Computed values

Calculations on a C atom (bonded to 3 H and C; one of 8 alike) of intact adsorbed Zr(OiPr)4 on α-cristobalite SiO2(101) with 4.9 Q³ silanols/nm² (surface coverage 0.61 nm⁻²) with r²SCAN+rVV10 (remark: at best metastable, as a reacted form is lower) yield a d(C–H) of 1.09 angstrom, a d_C-C of 1.52 angstrom and a vertical offset Δz from the highest non-H atom of the pre-adsorption surface of 5.9 angstrom. With PBEsol on r²SCAN geometries, we obtain for rhenium on the tungsten site in WN [Pm-3m] (remark: not checked against measurements) a solution energy of Re relative to bulk Re and bulk W of 0.73 eV.